Formula, Space group, Functional, Result
Y₂IrPd₃Ge₄, P4̄m2, DFT-r2SCAN, mean Bader effective charge Q_B of Y 1.79 e; mean Bader effective charge Q_B of Ir -1.01 e; mean Bader effective charge Q_B of Pd -0.86 e; mean Bader effective charge Q_B of Ge 0.00 e
TiSe₂O₅, C2/c, r2SCAN+U+rVV10 shifted to the HSE06 gap, direct absorption onset at α = 1 μm⁻¹ 2.89 eV; computed E_onset − E_g 0.11 eV; direct absorption onset at α = 10 μm⁻¹ 2.99 eV; α at 589 nm (direct transitions only) 0.00 per μm; ideal solar cell efficiency for a 0.5 μm thick absorber with direct absorption only 5.6 %
ScRu₂IrC, P4/mmm, DFT-r2SCAN, Sc 3d PDOS at E_F (states/eV/Sc atom) 0.030; Ru 4d PDOS at E_F (states/eV/Ru atom) 0.51; Ir 5d PDOS at E_F (states/eV/Ir atom) 0.28; C 2p PDOS at E_F (states/eV/C atom) 0.016
K₃NaP₂O₇, C222₁, DFT-r2SCAN, cell volume per atom 15.5 Å³/atom
Ba₂Zn(PO₄)₂, C2/m, r2SCAN+SOC, spin-orbit-induced spin splitting in the valence band 0.00 meV; k-linear spin-splitting coefficient of the valence band 0.00 eV Å; conduction-band spin splitting 0.00 meV; conduction-band spin-splitting coefficient α 0.00 eV Å
RbLa₂AgS₄, Cmcm, r2SCAN+rVV10 shifted to the HSE06 gap, static refractive index n(0) 2.32; optical permittivity ε_opt 5.38; refractive index at 589 nm 2.46; birefringence in the long-wavelength limit 0.077; refractive-index anisotropy at 589 nm 0.096; direct absorption onset at α = 1 μm⁻¹ 3.36 eV
TiCoPtAl, F4̄3m, DFT-r2SCAN, lightness in the CIE L*a*b* color space 77; redness (a*) -5; colour coordinate b* 1; colour coordinate C* (CIELAB) 5
Cs2TaCl6, Fm-3m, r2SCAN+rVV10, width of the fully spin-polarized energy window below the VBM 3.15 eV; opposite-spin conduction band edge above the CBM 0.39 eV